compound & symmetry & case & method & remark & result \\
\hline
Ag$_3$SnSe$_3$ & R-3, no. 148 & neutral silver-on-tin antisite, supercell of 28 atoms & PBEsol & - & electronic density of states near the Fermi level (within about 0.4 eV) 0.310 states/eV per atom \\
Zr$_3$TiSb$_2$As$_2$ & P3m1, no. 156 & tantalum substitutional on zirconium (site 2 of 3), sublattice concentration 1/12 & rev-vdW-DF2 & - & electronic density of states near the Fermi level (within about 0.4 eV) 0.388 states/eV per atom \\
MgSc$_2$Si$_2$ & P4/mbm, no. 127 & yttrium substitutional on scandium, sublattice concentration 1/12 & HISS & - & electronic density of states near the Fermi level (within about 0.4 eV) 0.244 states/eV per atom \\
PdNiZn5 & P4/mmm & neutral Zn interstitial, 28-atom cell & HSE06 & - & electronic density of states near the Fermi level (within about 0.4 eV) 0.265 states/eV per atom \\
NiAl12 & Im-3 & - & r2SCAN & - & electronic density of states near the Fermi level (within about 0.4 eV) 0.384 states/eV per atom \\
Hf$_5$TiN$_6$ & R32, no. 155 & - & r2SCAN & - & electronic density of states near the Fermi level (within about 0.4 eV) 0.269 states/eV per atom \\
CaAu2AgZn2 & P-3m1 & Hg substituting for Zn, 1 in 12 & HISS & - & electronic density of states near the Fermi level (within about 0.4 eV) 0.309 states/eV per atom \\
Nb$_5$B$_2$P & Fmmm, no. 69 & carbon substitutional on phosphorus, sublattice concentration 1/4 & r²SCAN+D3(BJ)-ATM+SOC & doubtful: the average over energy may be far from the value at the Fermi level itself, and can even change the other way & electronic density of states near the Fermi level (within about 0.4 eV) 0.262 states/eV per atom \\
In$_3$AlN$_2$P$_2$ & P3m1, no. 156 & neutral missing phosphorus atom (next to 3 Al and 1 In), supercell of 32 atoms & TPSS & - & electronic density of states near the Fermi level (within about 0.4 eV) 0.140 states/eV per atom \\
La$_2$Au$_3$Ag & Fmmm, no. 69 & indium substitutional on gold (site 1 of 2), sublattice concentration 1/18 & r²SCAN+SOC & - & electronic density of states near the Fermi level (within about 0.4 eV) 0.679 states/eV per atom \\
Ba$_3$Ni$_2$O$_6$ & I4/mmm, no. 139 & - & r2SCAN & - & electronic density of states near the Fermi level (within about 0.4 eV) 0.533 states/eV per atom; electron spin polarization in an energy window around E$_F$ 25.88 %; largest local spin magnetic moment μ$_{spin}$ 0.954 μ_B \\
Ta$_2$CSb$_2$ & R-3m, no. 166 & - & r²SCAN+D3(BJ) & - & electronic density of states near the Fermi level (within about 0.4 eV) 0.429 states/eV per atom \\
Sc$_5$Se$_8$ & C2/m, no. 12 & - & TASK & - & electronic density of states near the Fermi level (within about 0.4 eV) 0.350 states/eV per atom \\
Y2FePt3Si4 & C222 & Ga substituting for Si (site 1 of 3), 1 in 12 & r2SCAN & doubtful: the average over energy may be far from the value at the Fermi level itself, and can even change the other way & electronic density of states near the Fermi level (within about 0.4 eV) 0.378 states/eV per atom \\
Mo3Ru & Pm-3n & neutral Mo-on-Ru antisite, 32-atom cell & TM & - & electronic density of states near the Fermi level (within about 0.4 eV) 1.020 states/eV per atom \\
La$_2$Pd$_2$Pb & P4/mbm, no. 127 & aluminum substitutional on lead, sublattice concentration 1/6 & GAM & - & electronic density of states near the Fermi level (within about 0.4 eV) 0.758 states/eV per atom \\
Nb$_2$VCN$_2$ & P3m1, no. 156 & neutral nitrogen interstitial, supercell of 48 atoms & r²SCAN+rVV10 & - & electronic density of states near the Fermi level (within about 0.4 eV) 0.394 states/eV per atom \\
NiCu$_3$Al$_2$ & P3m1, no. 156 & - & LDA & doubtful: a missing or small moment may come from starting with too little spin, or none & electronic density of states near the Fermi level (within about 0.4 eV) 0.515 states/eV per atom \\
BaMgPt$_2$In & I-4m2, no. 119 & - & PBEsol & - & electronic density of states near the Fermi level (within about 0.4 eV) 0.470 states/eV per atom; isotropic shear modulus μ (Hill approximation) 24.07 GPa; Hill-averaged Young's modulus 65.67 GPa; C$_{11}$ 104.1 GPa; C$_{12}$ 54.91 GPa; C$_{13}$ 72.07 GPa \\
Ta13W3 & Amm2 & neutral H interstitial, 32-atom cell & optB88-vdW & - & electronic density of states near the Fermi level (within about 0.4 eV) 1.086 states/eV per atom \\
Sc4C2Bi & R-3m & Ge substituting for Bi, 1 in 4 & optB88-vdW & - & electronic density of states near the Fermi level (within about 0.4 eV) 0.585 states/eV per atom \\
Mo$_2$Re$_2$S$_7$Se & Pm, no. 6 & neutral missing sulfur atom (site 1 of 7), supercell of 24 atoms & HSE06+D3(BJ) & - & electronic density of states near the Fermi level (within about 0.4 eV) 0.269 states/eV per atom \\
Nb$_3$SnS$_6$ & P6$_3$22, no. 182 & neutral sulfur-on-tin antisite, supercell of 40 atoms & HSE06 & - & electronic density of states near the Fermi level (within about 0.4 eV) 0.345 states/eV per atom \\
Mo$_5$RuAl$_2$ & P-4m2, no. 115 & neutral aluminum-on-molybdenum antisite (site 1 of 2), supercell of 32 atoms & r²SCAN+rVV10 & - & electronic density of states near the Fermi level (within about 0.4 eV) 0.504 states/eV per atom \\
NiAgAl$_3$ & R3m, no. 160 & neutral missing nickel atom, supercell of 35 atoms & AM05 & - & electronic density of states near the Fermi level (within about 0.4 eV) 0.500 states/eV per atom \\
Sc$_4$AuGa$_3$ & P4/mmm, no. 123 & neutral gold-on-gallium antisite (site 2 of 2), supercell of 32 atoms & HSE06 & - & electronic density of states near the Fermi level (within about 0.4 eV) 0.413 states/eV per atom \\
Fe$_6$Ga$_2$Al & C2/m, no. 12 & - & BEEF-vdW & - & electronic density of states near the Fermi level (within about 0.4 eV) 0.639 states/eV per atom; electron spin polarization in an energy window around E$_F$ -34.87 %; largest local spin magnetic moment μ$_{spin}$ 2.395 μ_B \\
Pt3Si & Pnma & Cu substituting for Pt (site 2 of 2), 1 in 24 & HSE06 & - & electronic density of states near the Fermi level (within about 0.4 eV) 0.224 states/eV per atom \\
YRh$_4$Si$_2$ & P4$_2$/mnm, no. 136 & - & HISS & - & electronic density of states near the Fermi level (within about 0.4 eV) 0.386 states/eV per atom \\
PtIn$_5$ & P2$_1$/m, no. 11 & - & HISS & - & electronic density of states near the Fermi level (within about 0.4 eV) 0.331 states/eV per atom \\
BaNi$_4$O$_8$ & R-3m, no. 166 & - & MS-PBEl & - & electronic density of states near the Fermi level (within about 0.4 eV) 0.496 states/eV per atom; electron spin polarization in an energy window around E$_F$ 80.95 %; largest local spin magnetic moment μ$_{spin}$ 1.084 μ_B \\
Ca$_5$GaGe$_2$ & I4/mcm, no. 140 & antimony substitutional on germanium, sublattice concentration 1/8 & HSE12s & - & electronic density of states near the Fermi level (within about 0.4 eV) 0.478 states/eV per atom \\